Simulation summary

delafossite silver aluminate in R-3m, rhombohedral by r2SCAN → shear modulus μ 63 GPa, Young's modulus (Y) 169 GPa
YPd7As2 in I4/mmm by r2SCAN → shear modulus μ 39 GPa, Young's modulus (Y) 107 GPa
lithium chloride (LiCl) in P63mc, hexagonal by r2SCAN → shear modulus μ 9.3 GPa, Young's modulus (Y) 24.9 GPa [expt.: LiCl (Fm-3m): shear modulus = 19.3 GPa; LiCl (NaCl structure, Fm-3m): Young's modulus = 47.97 GPa (polycrystal, 298 K, Voigt-Reuss-Hill average of single-crystal constants, from single-crystal elastic constants)]
Ba4Ti3GeO12 in R3m, rhombohedral by r2SCAN → shear modulus μ 70 GPa, Young's modulus (Y) 178 GPa
La2CeO5 in R-3m, no spin by r2SCAN → shear modulus μ 53.6 GPa, Young's modulus (Y) 143 GPa
KAlSiS4 in I-4, tetragonal by r2SCAN → shear modulus μ 16.5 GPa, Young's modulus (Y) 41.5 GPa
NaGaSe2 in I-42d, tetragonal by r2SCAN → shear modulus μ 9.4 GPa, Young's modulus (Y) 25.7 GPa
Sm3Ga5HfO14 in P3, trigonal by r2SCAN → shear modulus μ 49 GPa, Young's modulus (Y) 133 GPa
SmLuO3 in P63cm, hexagonal by r2SCAN → shear modulus μ 66.5 GPa, Young's modulus (Y) 173 GPa
Zr3TiO8 in Pc, monoclinic by r2SCAN → shear modulus μ 81.4 GPa, Young's modulus (Y) 215 GPa
half-Heusler LiMgBi by r2SCAN → shear modulus μ 25.9 GPa, Young's modulus (Y) 61.9 GPa
Heusler YPd2Pb in Fm-3m, cubic by r2SCAN → shear modulus μ 24 GPa, Young's modulus (Y) 66 GPa
zinc-blende AlP in F-43m by r2SCAN → shear modulus μ 52 GPa, Young's modulus (Y) 130 GPa
PdF2-type magnesium fluoride by r2SCAN → shear modulus μ 63 GPa, Young's modulus (Y) 160 GPa [expt.: MgF2 (P42/mnm): shear modulus = 54.5 GPa (polycrystal), Young's modulus = 110 GPa]
orthorhombic SrSnO3 in Pnma by r2SCAN → shear modulus μ 86 GPa, Young's modulus (Y) 218 GPa
RbHI2 in I4/mcm, tetragonal by r²SCAN+rVV10 → shear modulus μ 5.9 GPa, Young's modulus (Y) 15.2 GPa
Na2InNpO6 in P21/c, monoclinic by r2SCAN → shear modulus μ 56 GPa, Young's modulus (Y) 141 GPa
vanadium dioxyfluoride (VO2F) in Cc, monoclinic by r2SCAN → shear modulus μ 42.5 GPa, Young's modulus (Y) 88 GPa
YbTh(PO4)2 in Pc, monoclinic by r2SCAN → shear modulus μ 56 GPa, Young's modulus (Y) 145 GPa
Mg3MoO6 in R-3, rhombohedral by r²SCAN+U → shear modulus μ 72 GPa, Young's modulus (Y) 185 GPa
sodium tellurite (Na2TeO3) in Cc, monoclinic by r2SCAN → shear modulus μ 17.2 GPa, Young's modulus (Y) 44.3 GPa
Th2N2Se in P-3m1 by r2SCAN → shear modulus μ 63 GPa, Young's modulus (Y) 162 GPa
KBa4Ta3S12 in P1, triclinic by r²SCAN+rVV10 → shear modulus μ 9 GPa, Young's modulus (Y) 24 GPa
LiHf2N3 in Immm by r2SCAN → shear modulus μ 139.6 GPa, Young's modulus (Y) 340 GPa